{"compound": "reaction Ru(tmm)(CO)2* → Ru(CO)2* + tmm* on Al/Ru-terminated RuAl(110)", "system": "tmm: trimethylenemethane", "method": "harmonic transition-state theory on optB88-vdW//rev-vdW-DF2", "remark": "the same calculation in rev-vdW-DF2 missed its lab check on barriers", "log10 of the forward rate constant in s⁻¹ (200 °C)": 8.8, "log10 of the forward rate constant in s⁻¹ (300 °C)": 9.7, "log10 of the forward rate constant in s⁻¹ (400 °C)": 10.3, "log10 of the backward rate constant in s⁻¹ (300 °C, per site at unit coverages)": 10.1}
{"compound": "amorphous In-Ga-Zn oxide (In:Ga:Zn = 2:3:1)", "system": "14 O atoms (those within 4 Å of the defect) at an O vacancy holding one H (charge -1; as H on metal; the missing O was bonded to 2 In and 2 Ga; nearest metals Ga at 1.8 Å, In at 2.4 Å, Ga at 2.5 Å, In at 3.1 Å and In at 3.3 Å)", "method": "r2SCAN", "remark": "not checked against measurements; a learned potential made the glass; it may ionize in a larger cell; metals trap two of the electrons, and in HSE06 such forms are almost never as stable as charge +1; without the cell's charged background, about 0.2 eV higher per unit of positive charge", "mean initial-state O 1s binding-energy shift (relative to the same atoms without the defect) [eV]": 0.11}